Simulation summary

1. InGaZnO4 (amorphous, low density, 5.24 g/cm³), O atom (bonded to 1 In, 1 Ga and 1 Zn at 1.82 to 2.12 Å), no defects, quench #1: HSE06 on r2SCAN geometries (remark: such values missed their lab check; a learned potential made the glass) ¹⁷O C_Q 6.17 MHz